Simulation summary

CrNa<sub>6</sub>S<sub>4</sub> (P6<sub>3</sub>mc) (spins alternating (0001) planes) was studied in hybrid DFT (HSE06), where its magnetic moment equals 0.00 μB per atom.

PuGe<sub>2</sub> (C2/c) (+2.25% uniaxial strain along [001], other dimensions held) was studied in DFT (r2SCAN), where its magnetic moment equals 0.00 μB per atom.

Within PBEsol+SOC, Al<sub>6</sub>Fe<sub>5</sub>Mn (P4/mmm) (+1.12% shear strain between [110] and [001]) is found to have a magnetic moment of 0.44 μB per atom.

Within DFT (r2SCAN), GaCo<sub>7</sub> (I4/mmm) is found to have a magnetic moment of 1.54 μB per atom.